PBEsol ΔSCF on r2SCAN+rVV10 geometries run on bare β-Si3N4 (0001) surface, surface Si atom (bonded to 3 N, and to Cl of the adsorbate; 0.1 Å below the adsorbate-free surface's top heavy atom; one of 3 alike) beside the adsorbed product of the step HfCl3* → HfCl2* + Cl* (earlier: HfCl4 dissociates at its bond to Cl), at a coverage of 0.67/nm² (remark: its lab check passed, but had no case like this; the surface is metastable, as it has a lower form; the product may have lower forms) finished: BE(Si 2p3/2) relative to E_vac of the surface prior to adsorption (single-line experimental calibration) = 107.28 eV, Si 2p3/2 core-level shift with respect to the substrate line = 0.55 eV
r2SCAN ΔSCF on r2SCAN+rVV10 geometries run on hydroxylated anatase TiO2(001) surface (4.7 terminal OH/nm²), Si atom (in C3H9Si; bonded to 3 C, and to O of the surface) of the adsorbed product of the step O-H* + SiMe3(NMe2) → O-SiMe3* + HNMe2, at a coverage of 0.78/nm² (remark: its lab check passed, but had no case like this; the real surface's full reconstruction is left out; the product may have lower forms) finished: BE(Si 2p3/2) relative to E_vac of the surface prior to adsorption (single-line experimental calibration) = 105.96 eV
HSE06 ΔSCF on r2SCAN+rVV10 geometries run on dried amorphous SiO2, with strained, exposed Si and 1.4 free OH per nm², surface Si atom (bonded to 3 O, and to O of the adsorbate; 1.0 Å below the adsorbate-free surface's top heavy atom) beside adsorbed atomic O, coverage 0.69 per nm² (remark: its lab check passed, but had no case like this; one small patch, and a learned potential made the glass; the surface is metastable, as it has a lower form; a bond of the surface opens) finished: BE(Si 2p3/2) relative to E_vac of the surface prior to adsorption (single-line experimental calibration) = 109.09 eV, Si 2p3/2 core-level shift with respect to the substrate line = 0.24 eV
RPBE ΔSCF on r2SCAN+rVV10 geometries run on clean Cu(111), Si atom (in Cl2HSi; bonded to H and 2 Cl, and to 3 Cu of the surface) of reacted SiHCl3 (split into Cl2HSi (on Cu) and Cl (on Cu)), at a coverage of 1.14/nm² (remark: its lab check passed, but had no case like this; other products may be lower) finished: Fermi-referenced Si 2p3/2 XPS binding energy calibrated to a single measured peak = 100.80 eV
HSE06 ΔSCF on r2SCAN+rVV10 geometries run on Si(100)-(2×1) with every dimer capped by one OH and one H, the OH groups aligned on one side of the row, surface Si atom (bonded to 3 Si, and to O of the adsorbate; 1.5 Å below the adsorbate-free surface's top heavy atom) beside reacted acetone (turned into C3H7O (with H from the slab, on Si)), at a coverage of 0.85/nm² (remark: other products may be lower) finished: BE(Si 2p3/2) relative to E_vac of the surface prior to adsorption (single-line experimental calibration) = 104.42 eV, Si 2p3/2 core-level shift with respect to the substrate line = 0.74 eV
r2SCAN ΔSCF on r2SCAN+rVV10 geometries run on bare NiSi(010), in the setting Pnma, whose b is the shortest axis, surface Si atom (bonded to 4 Ni and Si, and to O of the adsorbate; 0.1 Å above the adsorbate-free surface's top heavy atom) beside intact adsorbed COS, coverage 0.89 per nm² (remark: its lab check passed, but had no case like this; the thin slab distorts; the surface is metastable, as it has a lower form) finished: Fermi-referenced Si 2p3/2 XPS binding energy calibrated to a single measured peak = 99.95 eV, Si 2p3/2 core-level shift with respect to the substrate line = 0.38 eV, initial-state term of ΔEB(Si 2p3/2) relative to the substrate line = 0.30 eV, relaxation contribution to the Si 2p3/2 chemical shift with respect to the substrate peak = 0.08 eV
r2SCAN ΔSCF on r2SCAN+rVV10 geometries run on bare MgO(100), Si atom (in H9NSi3; bonded to 3 H and N) of reacted trisilylamine (rearranged), coverage 0.71 per nm² (remark: its lab check passed, but had no case like this; other products may be lower) finished: BE(Si 2p3/2) relative to E_vac of the surface prior to adsorption (single-line experimental calibration) = 105.09 eV
r2SCAN ΔSCF on r2SCAN+rVV10 geometries run on clean monoclinic HfO2(-111) surface, Si atom (bonded to N and 3 C) of intact adsorbed SiMe3(NMe2), at a coverage of 0.76/nm² (remark: its lab check passed, but had no case like this) finished: BE(Si 2p3/2) relative to E_vac of the surface prior to adsorption (single-line experimental calibration) = 106.24 eV
PBEsol ΔSCF on r2SCAN+rVV10 geometries run on bare, unpassivated (001) surface of the C54 polymorph of TiSi2, surface Si atom (bonded to 3 Si and 4 Ti, and to O of the adsorbate; level with the adsorbate-free surface's top heavy atom) beside intact adsorbed acetic acid, at a coverage of 0.64/nm² (remark: its lab check passed, but had no case like this; the thin slab distorts; the surface is metastable, as it has a lower form) finished: Fermi-referenced Si 2p3/2 XPS binding energy calibrated to a single measured peak = 99.92 eV, Si 2p3/2 core-level shift with respect to the substrate line = 0.77 eV
RPBE ΔSCF on r2SCAN+rVV10 geometries run on clean Rh(111), Si atom (bonded to 4 O) of intact adsorbed Si(OEt)4, at a coverage of 1.01/nm² (remark: its lab check passed, but had no case like this; the hole is probably overscreened in this small cell) finished: Fermi-referenced Si 2p3/2 XPS binding energy calibrated to a single measured peak = 103.06 eV
HSE06 ΔSCF on r2SCAN+rVV10 geometries run on amorphous InGaZnO4 with 6.9 OH per nm², Si atom (bonded to 3 Cl and Si, and to 2 O of the surface) of intact adsorbed Si2Cl6, coverage 0.86 per nm² (remark: its lab check passed, but had no case like this; one small patch, and a learned potential made the glass; the surface is metastable, as it has a lower form; at best metastable, as a reacted form is lower; a bond of the surface opens) finished: BE(Si 2p3/2) relative to E_vac of the surface prior to adsorption (single-line experimental calibration) = 107.59 eV
r2SCAN ΔSCF on r2SCAN+rVV10 geometries run on amorphous Al2O3 with 7.2 OH groups/nm², Si atom (bonded to 4 Cl, and to O of the surface) of intact adsorbed SiCl4, at a coverage of 0.90/nm² (remark: its lab check passed, but had no case like this; one small patch, and a learned potential made the glass; the surface is metastable, as it has a lower form; a bond of the surface opens) finished: BE(Si 2p3/2) relative to E_vac of the surface prior to adsorption (single-line experimental calibration) = 108.66 eV
r2SCAN ΔSCF on r2SCAN+rVV10 geometries run on (2×2) phase of fcc-site O on Ir(111) at 1/4 ML coverage, Si atom (bonded to N and 3 C) of intact adsorbed SiMe3(NMe2), at a coverage of 0.98/nm² (remark: its lab check passed, but had no case like this; at best metastable, as a reacted form is lower; the hole is probably overscreened in this small cell) finished: Fermi-referenced Si 2p3/2 XPS binding energy calibrated to a single measured peak = 100.40 eV
RPBE ΔSCF on r2SCAN+rVV10 geometries run on clean Al(111), Si atom (in C3H9Si; bonded to 3 C, and to Al of the surface) of the adsorbed product of the step SiMe3(NMe2) → SiMe3* + NMe2*, at a coverage of 0.91/nm² (remark: its lab check passed, but had no case like this; the product may have lower forms) finished: Fermi-referenced Si 2p3/2 XPS binding energy calibrated to a single measured peak = 99.34 eV
PBEsol ΔSCF on r2SCAN+rVV10 geometries run on clean Si-Co-Si trilayer-terminated CoSi2(111), surface Si atom (bonded to 3 Co and 2 Si, and to B of the adsorbate; level with the adsorbate-free surface's top heavy atom) beside reacted B2H6 (split into B2H5 (on Co and Si) and H (on Co)), at a coverage of 0.91/nm² (remark: its lab check passed, but had no case like this; other products may be lower) finished: Fermi-referenced Si 2p3/2 XPS binding energy calibrated to a single measured peak = 99.08 eV, Si 2p3/2 core-level shift with respect to the substrate line = -0.50 eV
RPBE ΔSCF on r2SCAN+rVV10 geometries run on pristine TiN(100), Si atom (bonded to 2 N and 2 C) of intact adsorbed SiMe2(NMe2)2, at a coverage of 0.86/nm² (remark: its lab check passed, but had no case like this; the hole is probably overscreened in this small cell) finished: Fermi-referenced Si 2p3/2 XPS binding energy calibrated to a single measured peak = 102.96 eV
r2SCAN ΔSCF on r2SCAN+rVV10 geometries run on bare Mo(110), Si atom (bonded to 3 H, and to 3 Mo of the surface) of intact adsorbed Si2H6, coverage 0.89 per nm² (remark: its lab check passed, but had no case like this; partly dissociated, with a bond stretched by over 18%; at best metastable, as a reacted form is lower) finished: Fermi-referenced Si 2p3/2 XPS binding energy calibrated to a single measured peak = 99.86 eV
r2SCAN ΔSCF on r2SCAN+rVV10 geometries run on Ru(0001) slab with an ordered (2×2) overlayer of O adatoms in threefold hcp positions (¼ monolayer), Si atom (bonded to 2 C and 2 Cl) of intact adsorbed SiMe2Cl2, at a coverage of 0.99/nm² (remark: its lab check passed, but had no case like this; at best metastable, as a reacted form is lower) finished: Fermi-referenced Si 2p3/2 XPS binding energy calibrated to a single measured peak = 101.98 eV
HSE06 ΔSCF on r2SCAN+rVV10 geometries run on GaN(10-10) with 1 ML of NH2 on Ga and 1 ML of H on N (1 ML = one per top-layer atom of that element), Si atom (in C3H9Si; bonded to 3 C, and to N of the surface) of the adsorbed product of the step N-H* + SiMe3(NMe2) → N-SiMe3* + HNMe2, at a coverage of 1.01/nm² (remark: its lab check passed, but had no case like this; the product may have lower forms) finished: BE(Si 2p3/2) relative to E_vac of the surface prior to adsorption (single-line experimental calibration) = 104.67 eV